Calculated properties

Task: estimate the optB88-vdW//rev-vdW-DF2 result for the reaction Ti(CH3)2Cp2(g) + Si2Cl6(g) + 7 H2(g) → TiSi2(s) + 6 C2H4(g) + 6 HCl(g) (remark: this method missed its lab check, putting depositions too far uphill).
Answer: electronic reaction energy 5.84 eV, reaction free energy with each gas at 1 bar (200 °C) 3.36 eV, reaction free energy with each gas at 1 bar (300 °C) 2.76 eV and reaction free energy with each gas at 1 bar (400 °C) 2.18 eV